DFT results

WMoSSe3 (P2/m, No. 10), 2D sheet, 1-layer slab by MS1 (remark: doubtful) -> conduction band minimum below the vacuum level 3.61 eV
In2AlAs3(100) (C2, No. 5), slab thickness = 6.3 Å by PBEsol -> conduction band minimum below the vacuum level 4.77 eV